First-principles data

Crystal; Case; Method; Remark; Gallium-69 contact hyperfine constant [MHz]; ⁶⁹Ga anisotropic hyperfine parameter b (A∥ = a + 2b) [MHz]
hexagonal gallium mononitride; Sc_Ga–F_i complex, charge 0, spin 1/2, about Cs symmetry, nucleus: Ga with 4 N at 1.95 Å, 1.95 Å from the atom with the most spin, mean of 2 alike; r2SCAN on HSE06 geometries; "this charge is never the stable one; the isotropic part lacks core polarization; in a test radical the isotropic part was over 25% off the all-electron value"; -76.5; -2.36